[r2SCAN on r2SCAN+rVV10 geometries] a free-standing (10-10) film of 6 cation layers cut from wurtzite (P63mc) ZnO, 2×1 cell, bare, doped with 1 Ga for Zn and 1 N for O per 34 Å² cell, dopants in the second cation layer (remark: the same calculation in r2SCAN+rVV10 missed its lab check): segregation energy from the film's middle (negative if favorable) = -0.100 eV per Ga